Simulation summary

Within ωB97M-V//ωB97X-D3(BJ), electron-impact dissociative attachment of GaH(NH3) gas forming Ga(NH3) and H⁻ (remark: not checked against measurements) is found to have a thermochemical threshold energy at 0 K of 2.09 eV.

Within r2SCAN+rVV10, Pca2₁ ZrO2 with 6.25% Al on cation sites and compensating vacancies on 1.56% of O sites, dopants filling adjacent cation planes perpendicular to the b axis in turn (supercell of Zr30Al2O63, σ_ij = 0 for all components) is found to have a mean Born effective charge of Al of 3.31 e, a mean Born effective charge of Zr of 5.33 e and a mean Born effective charge of O of -2.64 e.

Within ωB97M-V/SMD//B3LYP-D4, acid hydrolysis of the Ge–O bond in the GeO2 cluster model GeCl3-OGeH3 by aqueous H3O⁺ (plus 3 explicit H2O, etchant conc. 1 M, proceeding associatively) (remark: this method missed its lab check; in ωB97M-V/SMD it lies below a neighboring minimum, so is no barrier from that side) is found to have a Gibbs energy of the second transition state relative to the separated reactants (H transfer, 25 °C) of 58.4 kJ/mol and a Gibbs energy of the third transition state relative to the separated reactants (H transfer, 25 °C) of 58.1 kJ/mol.

An In atom (bonded to 5 O; 3.51 Å from the defect) at interstitial H (charge -1; as H on metal; nearest metals In at 1.7 Å, Zn at 2.4 Å, Zn at 2.4 Å, Zn at 2.5 Å and In at 2.8 Å) in amorphous 3:1:2 indium-gallium-zinc oxide was studied in DFT (r2SCAN) (remark: such values missed their lab check, which had only other elements; a learned potential made the glass; usually not the lowest form at this charge), where its quadrupole coupling C_Q of ¹¹⁵In equals 245 MHz and its field-gradient asymmetry η equals 0.41.

Within RPBE//r2SCAN+rVV10, the reaction OH(surface) + HCl(g) → Cl(surface) + H2O(g) on rearranged OH-terminated amorphous InGaZnO4 with 5.2 OH/nm² replaced by Cl (cell area 1.16 nm²) (remark: not checked against measurements; a rebuilt layer, which a real surface needn't reach; one patch of a glass that a learned potential made) is found to have a mean reaction energy (from zero up to this coverage) of -0.45 eV and a mean reaction energy (from 3.4 per nm² up to this coverage) of -0.07 eV.

a slab model of the orthorhombic Pca21 ZrO2 (100) surface (free-standing, 8 cation layers) (bulk P ∥ c, clean slab) was studied in one-shot HSE06 on r2SCAN+rVV10 orbitals and geometries (remark: not checked against measurements; the k-mesh can miss a band edge), where its electron affinity (from the bulk band edge, mean of both faces) equals 2.93 eV.

Within hybrid DFT (HSE06), the O-site F dopant in amorphous InGaZnO (In/Ga/Zn = 1/1/4) (O site with bonds to Ga (1.85, 1.85 Å) and Zn (1.92 Å) before defect formation, ε_F at the CBM, μ = ½E(F2) and ½E(O2)) (remark: a learned potential made the glass; not checked against measurements; one site in one model; the ion has left its site, so it's more like an interstitial near a neutral vacancy; includes a lasting rearrangement of the glass) is found to have a formation energy (charge -1) of 0.73 eV.

the gas-phase reaction ZnH(NHtBu) → ZnH(NH2) + Me2C=CH2 was studied in PBE0-D3(BJ), where its magnitude of the transition state's imaginary frequency equals 1075 cm-1, its C-H distance in the transition state (breaking bond) equals 1.712 Å, its N-C distance in the transition state (breaking bond) equals 1.587 Å and its N-H distance in the transition state (forming bond) equals 1.135 Å.

Within HSE06 on r2SCAN geometries, slip by 1/2[1-10] on the (111) plane in Si [Fd-3m] (shuffle set, n = 2×10²⁰ cm⁻³) (remark: not checked against measurements; the cell has little or no gap) is found to have a unstable stacking fault energy (relaxed only along the normal) of 1845 mJ/m².

Within ωB97M-V//ωB97X-D3(BJ), the gas-phase dissociation GaMe2Et⁺ → GaMe2⁺ + C2H5 (remark: not checked against measurements) is found to have a dissociation energy at 0 K of 0.80 eV.

Within DFT (PBEsol), interstitial C solute at an asymmetric Σ23 40.5° grain boundary in bcc Mo with (5 -14 3)/(-5 -13 6) boundary planes (site no. 25 of 82 in order of increasing energy from a machine-learning potential, 0.66 solutes per nm²) (remark: not checked against measurements) is found to have a segregation energy from its most stable site in bulk Mo (negative if bound) of -1.60 eV.

An In atom (bonded to 6 O at 2.12 to 2.37 Å) in amorphous InGaO_x (In/Ga = 1/1) (quenched structure 4, no defects) was studied in HSE06 on r2SCAN geometries (remark: such values missed their lab check, which had only other elements; a learned potential made the glass), where its quadrupole coupling C_Q of ¹¹⁵In equals -184 MHz.